* Sr-Sn compound Sr2Sn (space group Pnma, no. 62), vacancy on the Sn sublattice: the study of a defect (r2SCAN, against HSE06's band edges) defect formation energy for a midgap Fermi level, minimized over the allowed atomic chemical potentials 0.51 eV
* chalcopyrite AgGaSe2 (space group I-42d, no. 122), vacancy on the Se sublattice: the study of a defect (r2SCAN, against HSE06's band edges) defect formation energy for a midgap Fermi level, minimized over the allowed atomic chemical potentials 1.95 eV